Computed values

Compound & Symmetry & Case & Theory & Result & experiment \\
\hline
AlWO$_4$ & P-1 & - & r²SCAN+U & density 7.74 g/cm^3 & AlWO4 (C2/m): density 7.69 g/cm³ (single crystal) \\
CaY$_2$S$_4$ & P2/m & - & r²SCAN+rVV10 & density 3.28 g/cm^3; E$_{hull}$ (compound itself excluded from the hull) 38 meV atom⁻¹; crystal binding energy relative to isolated atoms 5.72 eV per atom & CaY2S4 (Yb3S4 type, Pnma): density 3.48 g/cm³ (low-temperature modification, X-ray) \\
ordered Ge$_{0.4}$Si$_{0.6}$Se & C2 & - & r²SCAN+rVV10 & density 4.11 g/cm^3; crystal binding energy relative to isolated atoms 3.92 eV per atom & - \\
ErFeC & P4$_2$/mmc & - & r2SCAN & density 8.45 g/cm^3; E$_{hull}$ (compound itself excluded from the hull) 25 meV atom⁻¹; density of states at the Fermi level 0.17 per eV per atom & - \\
CoRh$_3$O$_6$ & C2 & - & r²SCAN+U & density 7.38 g/cm^3; E$_{hull}$ (compound itself excluded from the hull) 46 meV atom⁻¹; density of states at the Fermi level 0.37 per eV per atom & - \\
Ba$_5$Zr$_2$P$_3$ & P-6m2 & - & r2SCAN & density 3.66 g/cm^3; E$_{hull}$ (compound itself excluded from the hull) 260 meV atom⁻¹; crystal binding energy relative to isolated atoms 3.89 eV per atom; density of states at the Fermi level 0.49 per eV per atom & - \\
LaRuF$_7$ & P2$_1$/c & - & r²SCAN+rVV10 & density 4.52 g/cm^3; E$_{hull}$ (compound itself excluded from the hull) 8 meV atom⁻¹; crystal binding energy relative to isolated atoms 5.00 eV per atom & - \\
MnIr$_2$ & P-3m1 & - & r2SCAN & density 17.51 g/cm^3; E$_{hull}$ (compound itself excluded from the hull) 71 meV atom⁻¹; crystal binding energy relative to isolated atoms 6.08 eV per atom; density of states at the Fermi level 0.77 per eV per atom & - \\
CoF$_2$ & P-31m & - & r²SCAN+U+rVV10 & density 4.76 g/cm^3 & CoF2 (tetragonal, P42/mnm): density 4.46 g/cm³ \\
V$_2$Pd$_3$Au & Cm & - & r2SCAN & density 11.48 g/cm^3; E$_{hull}$ (compound itself excluded from the hull) -12 meV atom⁻¹; crystal binding energy relative to isolated atoms 4.47 eV per atom; density of states at the Fermi level 0.69 per eV per atom & - \\
NaLi$_6$La$_4$V$_8$O$_{24}$ & Pmm2 & - & r2SCAN & density 5.08 g/cm^3; E$_{hull}$ (compound itself excluded from the hull) 89 meV atom⁻¹; crystal binding energy relative to isolated atoms 5.88 eV per atom; density of states at the Fermi level 0.10 per eV per atom & - \\
Na4PbO4 & Cmcm & - & r2SCAN & density 4.31 g/cm^3; E$_{hull}$ (compound itself excluded from the hull) 39 meV atom⁻¹; crystal binding energy relative to isolated atoms 3.47 eV per atom & - \\
MgIrAs$_2$Se$_6$ & Pca2$_1$ & - & r²SCAN+rVV10 & density 6.51 g/cm^3; E$_{hull}$ (compound itself excluded from the hull) 91 meV atom⁻¹; crystal binding energy relative to isolated atoms 3.61 eV per atom & - \\
SrMo2O6 & P1 & - & r2SCAN & density 5.16 g/cm^3; E$_{hull}$ (compound itself excluded from the hull) 67 meV atom⁻¹; crystal binding energy relative to isolated atoms 5.83 eV per atom; density of states at the Fermi level 0.05 per eV per atom & - \\
LiMg$_2$CoMn$_2$O$_8$ & P4$_3$2$_1$2 & - & r²SCAN+U & density 4.26 g/cm^3; E$_{hull}$ (compound itself excluded from the hull) 31 meV atom⁻¹ & - \\
Cu$_2$Ti$_2$O$_5$ & C2 & - & r2SCAN & density 4.54 g/cm^3; E$_{hull}$ (compound itself excluded from the hull) 62 meV atom⁻¹; crystal binding energy relative to isolated atoms 5.81 eV per atom & - \\
Lu$_3$GaC & Pm-3m & - & r2SCAN & density 9.78 g/cm^3; E$_{hull}$ (compound itself excluded from the hull) -80 meV atom⁻¹; crystal binding energy relative to isolated atoms 5.33 eV per atom; density of states at the Fermi level 0.07 per eV per atom & - \\
Mg$_2$MoO$_4$ & Fd-3m & - & r²SCAN+U & density 4.46 g/cm^3; E$_{hull}$ (compound itself excluded from the hull) 112 meV atom⁻¹ & - \\
ZrRe6B3 & P63mc & - & r2SCAN & density 16.50 g/cm^3; E$_{hull}$ (compound itself excluded from the hull) 123 meV atom⁻¹; crystal binding energy relative to isolated atoms 7.14 eV per atom; density of states at the Fermi level 0.47 per eV per atom & - \\
La$_2$V$_2$Ge$_3$ & Pm & - & r2SCAN & density 6.57 g/cm^3; E$_{hull}$ (compound itself excluded from the hull) 37 meV atom⁻¹; crystal binding energy relative to isolated atoms 4.80 eV per atom; density of states at the Fermi level 0.57 per eV per atom & - \\
Zn2Sc2S5 & C2/m & - & r²SCAN+rVV10 & density 3.46 g/cm^3; E$_{hull}$ (compound itself excluded from the hull) 58 meV atom⁻¹; crystal binding energy relative to isolated atoms 4.62 eV per atom & - \\
KTaO2 & P63/mmc & - & r²SCAN+rVV10 & density 8.44 g/cm^3; E$_{hull}$ (compound itself excluded from the hull) 126 meV atom⁻¹; crystal binding energy relative to isolated atoms 6.07 eV per atom & - \\
Ra2SiO4 & C2/c & - & r2SCAN & density 7.07 g/cm^3; E$_{hull}$ (compound itself excluded from the hull) 78 meV atom⁻¹; crystal binding energy relative to isolated atoms 5.79 eV per atom & - \\
SmMn$_2$Ge$_2$ & P2$_1$/m & - & r2SCAN & density 7.08 g/cm^3; density of states at the Fermi level 0.419 per eV per atom & - \\
paramontroseite VO$_2$ & - & - & r²SCAN+U & density 4.27 g/cm^3; E$_{hull}$ (compound itself excluded from the hull) 55 meV atom⁻¹ & density 4 g/cm³ (paramontroseite, orthorhombic) \\
MnCu$_2$ & Pmma & - & r2SCAN & density 8.12 g/cm^3; E$_{hull}$ (compound itself excluded from the hull) 26 meV atom⁻¹; crystal binding energy relative to isolated atoms 3.71 eV per atom; density of states at the Fermi level 0.30 per eV per atom & - \\
Au$_2$HfS$_3$ & P1 & - & r²SCAN+rVV10 & density 8.67 g/cm^3; E$_{hull}$ (compound itself excluded from the hull) 39 meV atom⁻¹; crystal binding energy relative to isolated atoms 4.82 eV per atom; density of states at the Fermi level 0.09 per eV per atom & - \\
Ca2LaGaS5 & Pnma & - & r2SCAN & density 3.60 g/cm^3; crystal binding energy relative to isolated atoms 4.87 eV per atom & - \\
V$_5$Ru$_2$Pt$_3$ & Cmmm & - & r2SCAN & density 12.38 g/cm^3; E$_{hull}$ (compound itself excluded from the hull) 43 meV atom⁻¹; crystal binding energy relative to isolated atoms 5.79 eV per atom; density of states at the Fermi level 0.49 per eV per atom & - \\
MgTi3O4 & P-31m & - & r²SCAN+U & density 4.49 g/cm^3; E$_{hull}$ (compound itself excluded from the hull) 56 meV atom⁻¹ & - \\
Bi$_2$O$_3$ & P3$_1$ & spin polarization neglected & r2SCAN & density 8.91 g/cm^3; crystal binding energy relative to isolated atoms 3.82 eV per atom & Bi2O3 (P21/c): cohesive energy 3.61 eV per atom (heats of formation); Bi2O3 (α (bismite), P21/c): density 9.371 g/cm³ (298 K, X-ray density) \\
Mn$_7$W$_2$N$_9$ & P2$_1$ & - & r2SCAN & density 6.49 g/cm^3; crystal binding energy relative to isolated atoms 5.13 eV per atom & - \\